First-principles data

Crystal & Functional & Remark & Result \\
\hline
an adatom of Sc on free-standing monolayer 2H-WSe2 & r²SCAN+rVV10 & the same atoms are lower as another defect; not checked against measurements & q = 0 formation energy w.r.t. hcp Sc 2.57 eV \\
substitutional Cl on the Se site in freestanding 2H-MoSe$_2$ monolayer & rev-vdW-DF2 & not checked against measurements & E$_{form}$ (neutral, Cl$_2$(g) and Se(s) reservoirs) 0.76 eV \\
vanadium on W's site in free-standing monolayer WS2 (2H) under 2% biaxial tension & rev-vdW-DF2 & not checked against measurements & formation energy for q = 0, chemical potentials from bcc V and bcc W -0.05 eV \\
substitutional Pt on the S site in freestanding 2H-MoS$_2$ monolayer & rev-vdW-DF2 & not checked against measurements & formation energy when neutral (from fcc Pt and α-S) 3.06 eV \\
Ga_B in free-standing monolayer h-BN & rev-vdW-DF2 & depends on the cell's size; a lower bound, as the guest's own compounds aren't counted; not checked against measurements & neutral defect formation energy under B-rich conditions, with μ_Ga referenced to solid Ga 4.25 eV; neutral defect formation energy under N-rich conditions, with μ_Ga referenced to solid Ga 1.70 eV \\
substitutional Si on the Te site in freestanding 2H-MoTe$_2$ monolayer & rev-vdW-DF2 & not checked against measurements & formation energy when neutral (from diamond-structure Si and solid Te) 1.44 eV \\